Within MPB, on r2SCAN with the gap of HSE06, indium monoselenide in R3m, #160 is found to have a min. wavelength for anomalous dispersion (negative β_2) in a waveguide of 1390 nm.

CdZn3Te4 in I-42m, #121 (temperature: 300) was studied in r2SCAN, where its κ_ph ∥ c (300 K, BTE, r2SCAN) equals 7.39 W/(m·K).